## clean Mo(110), band of the bend of CH bonded to two C and Ru (mixed with the C-C stretch of CH bonded to two C and Ru; the 3rd highest in wavenumber of 6 such; 2 modes per cell) at the reacting site after the step RuCp2 → Ru(C5H5)* + C5H5*, 1.1 nm² cell
r2SCAN+rVV10 results
remark: the product may have lower forms
weight of the assigned motion in the band: 77 %

## β-Si3N4(0001) with 6.0 NH2 and 6.0 NH per nm², band of the rock of NH2 bonded to Si (mixed with the wag of NH2 bonded to Hf and Si; the highest in wavenumber of 3 such; one mode per cell) at the reacting site after the step N-HfCl(NH2)2* + NH3 → N-Hf(NH2)3* + HCl (earlier: HfCl4 binds at N-H and loses Cl as HCl, then NH3 replaces the grafted group's Cl with NH2, releasing HCl (twice)), 1.5 nm² cell
r2SCAN+rVV10 results
remark: the product may have lower forms
weight of the assigned motion in the band: 55 %

## (101) face of α-cristobalite SiO2 bearing 2.4 –OSi(CH3)3 and 2.4 –OH groups per square nanometer, band of the rock of CH3 bonded to Si (mixed with the motion of the slab's own bonds; the highest in wavenumber of 3 such; 4 modes per cell) at the reacting site before the step O-H* + HfCl4 → O-HfCl3* + HCl, 1.6 nm² cell
r2SCAN+rVV10 results
remark: one of several forms of this termination; less sure, as it couples to atoms that were held
weight of the assigned motion in the band: 73 %